Simulation summary

cubic Na$_{3}$NbSe$_{4}$ in P$\bar{4}$3m by HSE06 → theoretical E$_{gap}$ 3.23 eV
cubic Y$_{4}$CoGa$_{12}$ in Im$\bar{3}$m by r2SCAN → theoretical E$_{gap}$ 0.00 eV
monoclinic K$_{2}$WF$_{7}$ in C2/c by HSE06 → theoretical E$_{gap}$ 1.96 eV
orthorhombic CaMn$_{3}$O$_{6}$ in Cmc2$_{1}$ by HSE06 → theoretical E$_{gap}$ 0.00 eV
rhombohedral Fe$_{3}$Sb$_{4}$O$_{6}$F$_{6}$ in R3m by HSE06 → theoretical E$_{gap}$ 1.84 eV
orthorhombic K$_{2}$CdSi in Cmcm by r2SCAN → theoretical E$_{gap}$ 0.25 eV
orthorhombic ZrFeAl$_{3}$ in Pnma by r2SCAN → theoretical E$_{gap}$ 0.00 eV
tetragonal Ti$_{5}$VMn$_{4}$ in P4/mmm by r2SCAN → theoretical E$_{gap}$ 0.00 eV